compound  case  theory  remark  thermochemical onset at 0 K [eV]
I-loss channel forming IrO₂⁻ in DEA to gaseous IrO₂I  -  B2GP-PLYP-D3(BJ)//ωB97X-D3(BJ)  not checked against measurements  -0.68
gas-phase dissociative electron attachment e⁻ + Hdmamp → (CH3)2NCH2C(CH3)2 + OH⁻  parent molecule: 1-dimethylamino-2-methyl-2-propanol  ωB97M-V//ωB97X-D3(BJ)  not checked against measurements  2.33
gas-phase dissociative electron attachment e⁻ + GaMe2(O2CH) → GaMe(O2CH)⁻ + CH3  -  B2GP-PLYP-D3(BJ)//ωB97X-D3(BJ)  not checked against measurements  1.70
the gas-phase ion-pair formation e⁻ + Re(NMe2) → Re⁺ + NMe2⁻ + e⁻  -  ωB97M-V//ωB97X-D3(BJ)  not checked against measurements; unsure, as CCSD(T) disagrees  9.67
gas-phase electron-impact dissociative ionization CF₃SH + e⁻ → CF₃S⁺ (rearranged) + H + 2e⁻  parent molecule: trifluoromethanethiol  r2SCAN-D4//ωB97X-D3(BJ)  not checked against measurements  13.04
gas-phase dissociative electron attachment e⁻ + GeCl3(NEtMe) → GeCl3⁻ + NEtMe  -  ωB97M-V//ωB97X-D3(BJ)  not checked against measurements  -0.84
gas-phase dissociative electron attachment e⁻ + YCl2(NEtMe) → YCl2 + NEtMe⁻  -  ωB97M-V//ωB97X-D3(BJ)  not checked against measurements  3.23
loss of Br⁻ from CClBr₃ on gas-phase electron attachment to leave neutral CClBr₂  -  CCSD(T)//ωB97X-D3(BJ)  not checked against measurements  -1.00
the gas-phase dissociative electron attachment e⁻ + Ti(NH3) → Ti⁻ + NH3  -  ωB97M-V//ωB97X-D3(BJ)  not checked against measurements  0.56
the gas-phase dissociative electron attachment e⁻ + TaO(OMe)2 → Ta(OMe)2⁻ + O  -  ωB97M-V//ωB97X-D3(BJ)  not checked against measurements; a ground state's spin is unsure  7.24
gas-phase dissociative ionization e⁻ + AsHEt → AsEt⁺ + H + 2 e⁻  -  CCSD(T)//ωB97X-D3(BJ)  not checked against measurements  11.37
gas-phase dissociative ionization e⁻ + RuMe4 → RuMe3 + CH3⁺ + 2 e⁻  -  r2SCAN-D4//ωB97X-D3(BJ)  not checked against measurements  12.76
gas-phase dissociative ionization e⁻ + Zn(OH)(Me-amd) → Zn(OH) + Me-amd⁺ (rearranged) + 2 e⁻  Me-amd: N,N'-dimethylacetamidinato  ωB97M-V//ωB97X-D3(BJ)  not checked against measurements  11.82
gas-phase dissociative electron attachment e⁻ + IrMeF3 → IrMeF2⁻ + F  -  r2SCAN-D4//ωB97X-D3(BJ)  not checked against measurements; a ground state's spin is unsure  1.15
gas-phase dissociative electron attachment e⁻ + TaCl4(OMe) → TaCl3(OMe)⁻ + Cl  -  r2SCAN-D4//ωB97X-D3(BJ)  not checked against measurements  2.61
gas-phase ion-pair formation e⁻ + AsH2Ph → AsH2⁻ + Ph⁺ + e⁻  -  ωB97M-V//ωB97X-D3(BJ)  not checked against measurements  10.00
electron-impact cracking of MoO₂I₂ gas to MoOI₂⁺ + O + 2e⁻  -  CCSD(T)//ωB97X-D3(BJ)  not checked against measurements; some of this molecule's thresholds have a large triples correction  14.66
gas-phase electron-impact dissociative ionization TiOI + e⁻ → O⁺ + TiI + 2e⁻  -  r2SCAN-D4//ωB97X-D3(BJ)  not checked against measurements  20.81
neutral loss of CO on electron ionization of gaseous MoH(CO)₂ (products: MoH(CO)⁺ + CO + 2 e⁻)  -  ωB97M-V//ωB97X-D3(BJ)  not checked against measurements  8.50
electron-impact cracking of TiF₂Cl gas to TiF₂⁺ + Cl + 2e⁻  -  r2SCAN-D4//ωB97X-D3(BJ)  not checked against measurements  12.79
the gas-phase dissociative ionization e⁻ + WO2(NMe2) → WO(NMe2) + O⁺ + 2 e⁻  -  ωB97M-V//ωB97X-D3(BJ)  not checked against measurements  21.23
loss of H⁻ from SiHClBr₂ on gas-phase electron attachment to leave neutral SiClBr₂  -  B2GP-PLYP-D3(BJ)//ωB97X-D3(BJ)  not checked against measurements  3.17
loss of H⁻ from GeHF on gas-phase electron attachment to leave neutral GeF  -  ωB97M-V//ωB97X-D3(BJ)  not checked against measurements  2.04
electron-attachment-induced OH loss from gas-phase YO(OH) giving YO⁻  -  ωB97M-V//ωB97X-D3(BJ)  not checked against measurements  3.34
gas-phase dissociative ionization e⁻ + SiH3(OPh) → SiH2(OPh)⁺ + H + 2 e⁻  -  ωB97M-V//ωB97X-D3(BJ)  not checked against measurements  10.88
gas-phase dissociative electron attachment e⁻ + TaCl4(OiPr) → TaCl4 + OiPr⁻  -  ωB97M-V//ωB97X-D3(BJ)  not checked against measurements  2.40
the gas-phase dissociative ionization e⁻ + SnH(NMe2) → SnH + NMe2⁺ + 2 e⁻  -  r2SCAN-D4//ωB97X-D3(BJ)  not checked against measurements; a ground state's spin is unsure; the ion is taken intact, though it has a lower isomer  11.16
F-loss channel forming NbF₂⁻ in DEA to gaseous NbF₃  -  PBE0-D3(BJ)//ωB97X-D3(BJ)  not checked against measurements; a ground state's spin is unsure  4.76
gas-phase dissociative ionization e⁻ + Si(O)MeCl → Si(O)Me⁺ + Cl + 2 e⁻  -  CCSD(T)//ωB97X-D3(BJ)  not checked against measurements  12.68
reaction CF₂=CH(g) + e⁻ → CF₂C(g) + H⁺(g) + 2e⁻  parent molecule: 2,2-difluorovinyl radical  ωB97M-V//ωB97X-D3(BJ)  not checked against measurements  17.73
dipolar dissociation (DD) channel e⁻ + ScCl₃ → Cl⁻ + [ScCl₂]⁺ + e⁻ (gas phase)  -  r2SCAN-D4//ωB97X-D3(BJ)  not checked against measurements  8.65
loss of Cl⁻ from AlCl₂(PH₃) on gas-phase electron attachment to leave neutral AlCl(PH₃)  -  B2GP-PLYP-D3(BJ)//ωB97X-D3(BJ)  not checked against measurements  -0.09